TPSS predicts that monoclinic InAl5PAs5 (Cm) has a direction-averaged hole mass m_h (harmonic mean) of 0.279 m0. r²SCAN gives BeZn4Se3Te2 (Imm2) a direction-averaged hole mass m_h (harmonic mean) of 0.306 m0. GGA-PBEsol predicts that orthorhombic ordered Sr2Sn0.5Si0.5O4 (F222) (remark: doubtful: two programs disagree under PBEsol) has a direction-averaged hole mass m_h (harmonic mean) of 2.432 m0. r2SCAN+D3(BJ) predicts that a nanosheet of monoclinic InAt3 (C2/m) (1 layer thick) has a direction-averaged hole mass m_h (harmonic mean) of 0.499 m0. r²SCAN gives monoclinic ordered Mg0.5Cd0.5S (Cm) a direction-averaged hole mass m_h (harmonic mean) of 0.609 m0, a polycrystalline shear modulus in the Voigt-Reuss-Hill approximation of 19.11 GPa, an E_Hill of 51.91 GPa, a ν (Hill average) of 0.358, a longitudinal wave speed c_L in a polycrystal of 4.982 km s⁻¹ and an aggregate shear-wave velocity V_S of 2.343 km s⁻¹. BEEF-vdW predicts that trigonal CsLiZrF6 (P312) has a direction-averaged hole mass m_h (harmonic mean) of 2.812 m0. r²SCAN gives tetragonal ordered BeGe0.5Si0.5As2 (I-4) a direction-averaged hole mass m_h (harmonic mean) of 0.219 m0, a polycrystalline shear modulus in the Voigt-Reuss-Hill approximation of 60.70 GPa, an E_Hill of 145.6 GPa, a C11 of 140.5 GPa, a C12 of 50.83 GPa and a C13 of 50.09 GPa. rev-vdW-DF2 predicts that Zr4O4TeS3 (I4mm) has a direction-averaged hole mass m_h (harmonic mean) of 0.539 m0. HLE17 gives tetragonal MgAg2TiS4 (I-4) a direction-averaged hole mass m_h (harmonic mean) of 1.410 m0. r2SCAN+D3(BJ)-ATM predicts that tetragonal ordered AlP0.5As0.5 (I-42d) has a direction-averaged hole mass m_h (harmonic mean) of 0.317 m0. r2SCAN+rVV10 gives Zr3TiNi4In2Sb2 (C2) (remark: doubtful) a direction-averaged hole mass m_h (harmonic mean) of 1.162 m0. HISS gives KMnCl3 (P21/m) (remark: not the ground state; doubtful) a direction-averaged hole mass m_h (harmonic mean) of 1.327 m0. BLYP+D3 gives monoclinic ordered Na0.75Li0.25N3 (C2/m) a direction-averaged hole mass m_h (harmonic mean) of 2.250 m0. r²SCAN gives CaMnCl6 (C2) (remark: doubtful) a direction-averaged hole mass m_h (harmonic mean) of 2.738 m0. r²SCAN gives hexagonal Ba3SrCa2O6 (P-62m) a direction-averaged hole mass m_h (harmonic mean) of 1.000 m0 and an enthalpy of mixing ΔH_mix from the P-6m2 end members BaSrO2 and BaCaO2 of 2.987 meV per atom. GGA-PBEsol predicts that InAl4AsSb3P (Cm) has a direction-averaged hole mass m_h (harmonic mean) of 0.292 m0 and an enthalpy of mixing ΔH_mix from the Imm2 end members InAl4AsSb4 and InAl4AsP4 of 27.92 meV per atom. HSE12 predicts that a sheet of Mg2VI6 (C2/m) (1 layer) has a direction-averaged hole mass m_h (harmonic mean) of 1.077 m0 and a largest on-site spin moment of 2.827 μ_B. r²SCAN predicts that Mg2CdHgSe4 (I-4) has a direction-averaged hole mass m_h (harmonic mean) of 0.528 m0, a polycrystalline shear modulus in the Voigt-Reuss-Hill approximation of 16.10 GPa, an E_Hill of 43.64 GPa, a C11 of 61.95 GPa, a C12 of 44.24 GPa and a C13 of 44.39 GPa. r2SCAN+SOC predicts that monoclinic In2GaP2Sb (Cm) (remark: doubtful: the gap is so narrow that the bands may be inverted) has a direction-averaged hole mass m_h (harmonic mean) of 0.081 m0. SCAN gives monoclinic Ca3NbVO8 (Cm) a direction-averaged hole mass m_h (harmonic mean) of 2.531 m0. r²SCAN predicts that orthorhombic SrPb4Se5 (Immm) has a direction-averaged hole mass m_h (harmonic mean) of 0.216 m0. GGA-PBEsol gives Mg2Zn3SSe4 (Cm) a direction-averaged hole mass m_h (harmonic mean) of 0.364 m0, a polycrystalline shear modulus in the Voigt-Reuss-Hill approximation of 22.22 GPa, an E_Hill of 59.27 GPa, a ν (Hill average) of 0.334 and a longitudinal wave speed c_L in a polycrystal of 4.572 km s⁻¹. r²SCAN gives monoclinic ordered Al0.75In0.25P0.25Sb0.75 (Pm) (remark: doubtful: the gap is so narrow that the bands may be inverted) a direction-averaged hole mass m_h (harmonic mean) of 0.199 m0. GAM predicts that tetragonal Pb3Sn2S3Se2 (I4mm) has a direction-averaged hole mass m_h (harmonic mean) of 0.181 m0.